TlAlF$_{4}$ (thallium aluminum fluoride) (space group #140) | PBE | enthalpy of formation: -2.94 eV/atom
Zn$_{2}$AsI (space group #160) | LDA | average volume per atom: 25.8 Å³ per atom